| crystal | case | method | remark | C_Q (e²qQ/h) of ⁷¹Ga [MHz] | EFG asymmetry parameter η |
|---|---|---|---|---|---|
| amorphous InGaZnO4 (cooled at 3 K/ps) | Ga atom (bonded to 4 O; 3.51 Å from the defect) at interstitial H (charge -1; as a hydroxyl; nearest metals Ga at 2.4 Å, In at 2.5 Å, Zn at 2.6 Å, In at 2.6 Å and Ga at 3.5 Å) | r²SCAN | such values missed their lab check; a learned potential made the glass; metals trap two of the electrons, and in HSE06 such forms are almost never as stable as charge +1; includes a lasting rearrangement of the glass | -15.5 | 0.89 |